Within PBE+D3(BJ), WVSeSTe2 in P3m1 (1 + 1 superlattice) is found to have a magnetic moment of 0.1 μB/atom.